First-principles data

| compound | case | theory | remark | result |
|---|---|---|---|---|
| P occupying W sites at the coincidence-lattice interface of tetragonal WSi2(110) against Ti-terminated TiN(111) | one solute atom per 0.71 nm², with TiN strained 1.2% and 0.4% to fit a 4:9 surface-cell match at 0.2° rotation | DFT (r2SCAN) | not checked against measurements; an idealized interface, with no sites tried inside the TiN; the conductor would break within itself first | free-surface segregation energy from a substitutional site in bulk WSi2 (negative if bound) (solute on the WSi2 fracture surface) -4.74 eV |
| C substituting for Si at the coincidence interface of tetragonal WSi2(110) with Si-terminated 3C-SiC(111) | one solute atom per 0.71 nm², with SiC strained -1.7% and -2.5% to fit a 4:9 surface-cell match at 0.2° rotation | DFT (r2SCAN) | not checked against measurements; an idealized interface, with no sites tried inside the SiC; a lower, rearranged form isn't counted; may not be fully relaxed | free-surface segregation energy from a substitutional site in bulk WSi2 (negative if bound) (solute on the WSi2 fracture surface) -1.83 eV |
| Sb substituting for Si at the tetragonal WSi2(110)/Ta-terminated WC-type TaN(0001) coincidence interface | one solute atom per 0.71 nm², with TaN strained 3.1% and 2.3% to fit a 4:9 surface-cell match at 0.2° rotation | DFT (r2SCAN) | not checked against measurements; an idealized interface, with no sites tried inside the TaN; the host has moments that may be an artifact; the conductor would break within itself first | free-surface segregation energy from a substitutional site in bulk WSi2 (negative if bound) (solute on the TaN fracture surface) -3.98 eV |